* h-boron nitride, Si replacing B paired with Be replacing B, at the measured lattice, charge -1, spin 1/2, about C1 symmetry, nucleus: N with 2 B at 1.41 to 1.44 Å and 1 Si at 1.70 Å, 1.7 Å from the atom with the most spin: HSE06 (remark: this charge is never the stable one) principal ¹⁴N hyperfine value (smallest in size) 16.3 MHz, principal ¹⁴N hyperfine value (middle in size) 16.5 MHz, principal ¹⁴N hyperfine value (largest in size) 25.2 MHz, core-polarization part of the isotropic ¹⁴N hyperfine coupling -2.35 MHz